Calculated properties

r²SCAN+rVV10 predicts that one N2 molecule in amorphous-phase Y2O3 (at one cell's bottleneck, in a ring of 4 Y and 4 O atoms, centred 1.6 Å from the nearest atom of the undisturbed glass, closest contact N to O 2.19 Å) (remark: a learned potential made the glass; bonds of the glass change; the gas is partly an ion, which semilocal DFT favours; a lower path may be missing) has a length of the diffusive jump over the energy barrier of 4.1 angstrom, a maximum net displacement of a glass atom in the jump over the barrier of 0.5 angstrom, a migration energy Em for that individual jump from its shallower side, computed with coarser settings of 1.02 eV and a barrier height of that single hop above the lower of its two minima, at coarser numerical settings of 2.22 eV.

ωB97X-D3(BJ) gives the initial complex of WH(O)F3 with AlH3 on the gas-phase ligand-exchange pathway to WH2(O)F2 + AlH2F (S = 0) an entropy change from the isolated reactants at 298 K and 1 bar of -156.7 J/(mol K), a length of the additional W-Al bond between the two reactants of 2.83 angstrom, a Mayer bond order of the additional W–Al bond between the two reactants of 0.23, a length of the additional O-Al bond between the two reactants of 1.82 angstrom, a Mayer bond order of the additional O–Al bond between the two reactants of 0.72 and a Σq_Hirshfeld (atoms of reactant 1) of -0.05 e.

CCSD(T)//ωB97X-D3(BJ) predicts that the gas-phase dissociative electron attachment e⁻ + Pt(CO)3(NH3) → Pt(CO)2(NH3)⁻ (as loosely held pieces) + CO (remark: not checked against measurements) has a thermochemical threshold Eth(0 K) of -0.09 eV.

HSE06 on r²SCAN geometries predicts that an O atom (bonded to 1 In, 1 Ga and 2 Zn; 2.49 Å from the defect) at an O vacancy holding one H (charge +1; as H on metal; the missing O was bonded to 3 In; nearest metals In at 2.0 Å, In at 2.1 Å, In at 2.3 Å, Zn at 2.8 Å and Ga at 3.3 Å) in amorphous In-Ga-Zn oxide (In:Ga:Zn = 3:1:1) (remark: such values missed their lab check; a learned potential made the glass; includes a lasting rearrangement of the glass) has a C_Q(¹⁷O) of 2.61 MHz.

r²SCAN+rVV10 predicts that one Kr atom in amorphous Ta2O5 (at one cell's lowest site, centred 2.58 Å from the nearest atom of the undisturbed glass, closest contact Kr to O 2.81 Å, at rest) (remark: a learned potential made the glass) has a net Bader charge of the krypton atom of 0.02 e, a maximum displacement magnitude among the glass matrix atoms of 0.23 angstrom and a host strain energy of 0.22 eV.

HSE06 hybrid DFT gives S replacing one Si atom near the interface of the SiO2/Si(001) stack after H addition (4.0 Å on the silicon side of interface no. 1) (remark: one site in one model) a net spin magnetic moment in charge state 0 of 1 Bohr magnetons and a maximum Hirshfeld spin moment on a single atom (Si), charge state 0 of 0.31 Bohr magnetons.

HSE06 on r²SCAN geometries gives an O atom (bonded to 4 In; 2.70 Å from the defect) at interstitial H (charge -1; as H on metal; nearest metals In at 1.7 Å, In at 2.0 Å, In at 3.0 Å, In at 3.3 Å and In at 3.4 Å) in amorphous oxide of In and Ga in the atomic ratio 3:1 (remark: such values missed their lab check; a learned potential made the glass; usually not the lowest form at this charge) a C_Q(¹⁷O) of -3.28 MHz.

r2SCAN meta-GGA predicts that tantalum disilicide (P6222) (C40-type, [0001] tensile loading, transverse and shear stresses relaxed) has a smallest Christoffel matrix eigenvalue ρv² over all directions at 10% tensile strain of 87.6 GPa and a smallest Christoffel matrix eigenvalue ρv² over all directions at 15% tensile strain of 57.9 GPa.